Simulation summary

Si-doped m-Hf0.5Zr0.5O2 (space group P21/c), 6.25 cat.% Si, with uncompensated O vacancies at 1.56% of O sites, stress-free, Hf15Zr15Si2O63 SQS supercell, one configuration by HSE06 hybrid DFT (remark: not checked against measurements) -> mean static dielectric constant at fixed strain 18.2, ε∞ (mean) 4.40, smallest principal component of the clamped static dielectric tensor 15.5, intermediate principal value of the clamped static dielectric tensor 18.4, ε_max^S (static, largest principal value) 20.5
isolated Cu adatom on Cu(100) with 0.25 ML of Sn substituted into the surface layer by r2SCAN+rVV10 (remark: this method missed its lab check on metal adatoms; the adatom is partly embedded, or the surface buckles under it; the added element's arrangement is assumed) -> Ead, free-atom reference (negative for exothermic adsorption) -3.164 eV